Simulation summary

## CoPd7 in Fm-3m, #225, neutral H interstitial, Pd-rich environment, 32 atoms per supercell
BEEF-vdW results
remark: doubtful: it includes the strain energy of another functional's geometry
formation energy: 0.35 eV

## VSe2H, neutral Se vacancy in a sheet, 48-atom cell, from the pure elements
DFT-LDA results
remark: doubtful: it includes the strain energy of another functional's geometry
formation energy: 2.14 eV

## Cu3Ni3Ti2 (10-10) surface in R32, #155, slab thickness = 3.9 Å
r2SCAN meta-GGA results
density of states within about 0.2 eV of the Fermi level: 0.720 states/eV per atom

## Ba2CuGe4Pt3 in C222, #21, Co atom occupying a Pt lattice site (4-fold site), substitution level 1/9
r2SCAN meta-GGA results
density of states within about 0.4 eV of the Fermi level: 0.517 states/eV per atom

## YPtSi in Pnma, Zr substituting for Y, 1 in 8
r²SCAN+SOC results
density of states within about 0.4 eV of the Fermi level: 0.365 states/eV per atom

## F6FrRu (11-20) surface in R-3m, #166, slab thickness = 4.1 Å
r2SCAN meta-GGA results
magnetic moment: 0.38 μB/atom

## D03 triiron aluminide
PBEsol+DMFT results
largest lasting moment of a d shell in the paramagnet: 2.296 μB
largest instantaneous moment of a d shell: 2.598 μB

## Fe2PrSi2 (101) surface in I4/mmm, #139, slab thickness = 7.3 Å
MS0 results
remark: doubtful: it includes the strain energy of another functional's geometry
surface energy: 1.70 J/m2

## Al2IrNi2RhTi2 in P-4m2, #115, neutral antisite Ti on the Al sublattice, 32 atoms per supercell
r2SCAN meta-GGA results
density of states within about 0.4 eV of the Fermi level: 0.759 states/eV per atom

## WSi in P4/nmm, (100) surface, 11.0 Å film
DFT (PBEsol) results
work function: 4.45 eV

## plutonium(III) oxyfluoride (PuOF) in P4/nmm, #129, (100) facet, slab thickness = 9.8 Å
r2SCAN meta-GGA results
electron affinity: 1.78 eV

## ordered Hf0.5Zr0.5S1.75Te0.25 in Pm, #6, Se atom occupying a S lattice site (site 3 of 7), substitution level 1/14
PET-OMAD-S (machine-learned potential) results
remark: doubtful: it includes the strain energy of another functional's geometry
substitution energy: 0.41 eV

## LiCrBr4 in P2/m
PBEsol+SOC results
remark: doubtful
hole mass (harmonic mean over directions): 1.379 m_e

## Ag6CaLa2 (10-10) surface in P6/mmm, #191, slab thickness = 7.1 Å
r²SCAN+SOC results
work function: 3.48 eV

## AgAlY in P-62m, #189
r2SCAN meta-GGA results
volume: 21.2 Å³/atom

## CGe2Si in R3m, #160
AM05 results
density of states within about 0.4 eV of the Fermi level: 0.137 states/eV per atom